First-principles data

CoAgSi2 in Pmc21 | MACE-MPA-0 (machine-learned potential) (remark: doubtful: it relaxed to a cell whose proportions differ from the given one's by over 8%) | shear modulus (Hill average) 42.00 GPa | Young's modulus (Hill average) 112.7 GPa